DFT results

Compound; Case; Theory; Remark; 0 K thermochemical threshold energy [eV]
gas-phase dissociative ionization e⁻ + MeNHNH2 → NH2NHCH2⁺ + H + 2 e⁻; parent molecule: methylhydrazine; CCSD(T)//ωB97X-D3(BJ); -; 9.87
gas-phase ion-pair formation e⁻ + Ti(OtBu)2 → Ti(OtBu)⁺ (rearranged) + OtBu⁻ + e⁻; -; B2GP-PLYP-D3(BJ)//ωB97X-D3(BJ); not checked against measurements; 9.46
gas-phase ion-pair formation e⁻ + MeSO3H → SO2(OH)⁻ + CH3⁺ + e⁻; parent molecule: methanesulfonic acid; PBE0-D3(BJ)//ωB97X-D3(BJ); not checked against measurements; 10.14
the gas-phase dissociative ionization e⁻ + IrF2(NH2) → IrF2 + NH2⁺ + 2 e⁻; -; r2SCAN-D4//ωB97X-D3(BJ); not checked against measurements; 14.02